Calculated properties

Task: estimate the r2SCAN+rVV10 result for the reaction BuSH → SBu* + H* (by S-H scission, opening one of the surface's Si-Ge bonds; BuSH = butanethiol) on Si0.5Ge0.5(100), with OH on each dimer's Si and H on its Ge, on alternate sides of the row (1.22 nm² cell) (remark: not checked against measurements; one random arrangement of the alloy).
Answer: energy change of reaction from isolated reactants to adsorbed products -0.82 eV